PBEsol gives Fe1 Ni5 V2 in Cmmm, orthorhombic (on the lattice of V2FePt5) (remark: doubtful) an average nearest-neighbor distance ⟨d_NN⟩ of 2.692 Å and an average nearest-neighbor distance at the 12-coordinate Ni site of 2.705 Å.

r2SCAN+D3(BJ) gives γ-selenium dioxide (+5.4% shear strain between [001] and [100]) an average nearest-neighbor distance ⟨d_NN⟩ of 1.691 Å, a minimum distance from O to its nearest neighbors of 1.632 Å and a longest O bond length in the first coordination shell of 1.818 Å.